Simulation summary

In4Au5AgSb4 (P-1), (100) biaxial strain, ε = +0.5% | mBEEF | computed energy band gap 0.00 eV
NbV3O10 (P1), at 1.5 GPa | HSE06 | computed energy band gap 3.20 eV